Yb3Ge5 (P-62m): calculated and measured properties

Density. Experiment gives 8.77 g/cm³ (Th3Pd5 type, X-ray diffraction). Calculations give 8.56 g/cm³ with DFT (r2SCAN).